Within DFT-HSE06, LuS₂ (C2/m, no. 12) is found to have a theoretical direct band gap of 2.92 eV.
Sb₃AsO₆ (P2₁, no. 4) was studied in DFT-HSE06, where its theoretical direct band gap equals 4.26 eV.
Ca5Sb2Te2 (Cmce) was studied in DFT-HSE06, where its theoretical direct band gap equals 1.25 eV.
Within r²SCANh, CdInGeAsSeBr2 (P3m1) is found to have a theoretical direct band gap of 1.52 eV, a volumetric mass density of 5.02 g/cc and an energy above the convex hull of competing phases of 40 meV per atom.
BaSr₂CaSnSeS₄ (P1, no. 1) was studied in r²SCAN+rVV10, where its theoretical direct band gap equals 2.13 eV.
Experiment gives Bi2O3 (β, tetragonal, P-421c) a band gap of 2.58 eV. Within DFT-HSE06, Bi2O3 (Fd-3m) is found to have a theoretical direct band gap of 4.22 eV.
Within DFT-HSE06, TcAlGe (P4/nmm, no. 129) is found to have a theoretical direct band gap of 1.40 eV.
In experiments on AgTe (orthorhombic, Pnma), the band gap is 0.73 eV. AgTe (Pbca, no. 61) was studied in DFT-HSE06, where its theoretical direct band gap equals 1.26 eV.
IrSbTe (P213) was studied in DFT-HSE06, where its theoretical direct band gap equals 1.61 eV.
K2LiCoH6 (Pnnm) was studied in DFT-HSE06, where its theoretical direct band gap equals 4.77 eV.
Ag₂HgSiS₄ (I4̄, no. 82) was studied in DFT-HSE06, where its theoretical direct band gap equals 2.16 eV.
Ba₃Sc₂S₆ (R3̄c, no. 167) was studied in DFT-HSE06, where its theoretical direct band gap equals 2.87 eV.